GeSi3 (space group R3m), (11-20) surface, 7.8 Å film, hydrogen-capped
functional: HSE06@PBE
electron affinity: 3.18 eV

In$_{2}$PBr (space group No. 31), (1 0 0) surface plane, 6.2 Å film
functional: PBEsol+D3(BJ)
electron affinity: 4.36 eV